Calculated properties

Calculations on one Li atom on free-standing monolayer 1H-MoSe2 with O in place of one Se of the upper face (at the transition state for passing through) with r²SCAN+rVV10 yield a shortest Li-O distance of 2.20 Å.